crystal & symmetry & experiment & functional & remark & result \\
\hline
Sc₈Ir₂CuAu₃In₂ & Pm, No. 6 & - & r2SCAN & - & density 8.843 g/cm³; mean distance to the nearest neighbour 2.778 Å; lattice constant a 8.244 Å; lattice constant b 4.763 Å; lattice constant c 8.254 Å; β of the conventional cell 109.4 ° \\
Co₆HfTi₂Si₆ & Fmmm, No. 69 & - & r2SCAN & - & density 6.920 g/cm³; mean distance to the nearest neighbour 2.324 Å; lattice constant a 5.166 Å; lattice constant b 9.552 Å; lattice constant c 15.49 Å; mean distance from Ti to its 16 nearest neighbours 2.913 Å \\
NaLi5Te2F2 & I4/mmm & - & PBEsol & - & density 3.744 g/cm³; mean distance to the nearest neighbour 2.285 Å; lattice constant a 6.037 Å; lattice constant c 8.540 Å; mean distance from Na to its 2 nearest neighbours 2.276 Å; mean distance from Li to its 2 nearest neighbours 2.110 Å \\
Hf₂Te₃Se₅ & Pm, No. 6 & - & r2SCAN & - & density 6.776 g/cm³; mean distance to the nearest neighbour 2.671 Å; lattice constant a 6.152 Å; lattice constant b 7.100 Å; lattice constant c 6.367 Å; β of the conventional cell 91.28 ° \\
Cd2SnSe3S & P1 & - & HSE06 & - & density 5.096 g/cm³; mean distance to the nearest neighbour 2.512 Å; lattice constant a 5.799 Å; lattice constant b 5.826 Å; lattice constant c 7.170 Å; mean distance from Se to its 3 nearest neighbours 2.628 Å \\
Bi₂Sb₂As₃P & Cm, No. 8 & - & r2SCAN & - & density 6.996 g/cm³; mean distance to the nearest neighbour 2.701 Å; lattice constant a 8.878 Å; lattice constant b 8.187 Å; lattice constant c 7.108 Å; β of the conventional cell 122.6 ° \\
tungsten dinitride (WN₂) & Fm-3m, No. 225 & WN2 (hexagonal): density 7700 kg/m³ & r2SCAN & doubtful & density 11.95 g/cm³ \\
Rb₅K₃Th₂Se₈ & P1, No. 1 & - & HSE06 & - & density 3.816 g/cm³; mean distance to the nearest neighbour 3.081 Å; lattice constant a 8.369 Å; lattice constant b 9.126 Å; lattice constant c 10.18 Å; mean distance from K to its 4 nearest neighbours 3.267 Å \\
Al₁₀As₈BiP & P-4, No. 81 & - & HSE06 & - & density 3.942 g/cm³; mean distance to the nearest neighbour 2.455 Å; lattice constant a 9.040 Å; lattice constant c 5.718 Å; mean distance from Bi to its 4 nearest neighbours 2.655 Å; mean distance from P to its 4 nearest neighbours 2.410 Å \\
WHfS4 & C2/m & - & r2SCAN+rVV10 & - & density 6.841 g/cm³; mean distance to the nearest neighbour 2.451 Å; lattice constant a 13.16 Å; lattice constant b 3.402 Å; lattice constant c 5.930 Å; β of the conventional cell 116.3 ° \\
TiNb₂Si₅Ge & C2, No. 5 & - & r2SCAN & - & density 5.629 g/cm³; mean distance to the nearest neighbour 2.581 Å; lattice constant a 4.784 Å; lattice constant b 8.329 Å; lattice constant c 6.614 Å; β of the conventional cell 90.06 ° \\
PdCuAgAu5 & C2/c & - & r2SCAN & - & density 15.89 g/cm³; mean distance to the nearest neighbour 2.781 Å; β of the conventional cell 91.39 °; mean distance from Au to its 12 nearest neighbours 2.882 Å; mean distance from Ag to its 12 nearest neighbours 2.859 Å \\